Crystal, Symmetry, Functional, Result
ZrTh₂B₆C₃, No. 191, r2SCAN, PDOS(EF) of thorium 6d orbitals per eV per atom of Th 0.14; PDOS(EF) of thorium 5f orbitals per eV per atom of Th 0.25; PDOS(EF) of zirconium 4d orbitals per eV per atom of Zr 0.94; PDOS(EF) of boron 2p orbitals per eV per atom of B 0.10; PDOS(EF) of carbon 2p orbitals per eV per atom of C 0.22
VLuO₃ perovskite, -, r²SCAN+U, rate of change of the band gap with pressure -10.5 meV/GPa; theoretical band gap volume deformation potential 2.13 eV; theoretical logarithmic volume derivative of the minimum direct bandgap 2.02 eV; volume scaling exponent of the magnetic moment 0.13; bulk modulus of elasticity 202 GPa
IrCu₂AgCl₈, No. 2, r²SCAN+U, magnitude of the spin contribution to the iridium magnetic moment in the presence of SOC 0.14 Bohr magnetons
C13H16O4S, P21, r²SCAN+rVV10, S 3p electron count per atom (filled states) 1.8; normalized first moment of the occupied S 3p projected density of states about the VBM -7.01 eV